When TaHfVO6 [P42nm, tetragonal] is calculated with PBEsol, the volume per atom is 11.4 Å³ per atom.